Simulation summary

DFT-PBE run on Ta2VSi6 (space group C222) finished: softest optical mode frequency at q = 0 (negative if unstable) = 115.8 cm^-1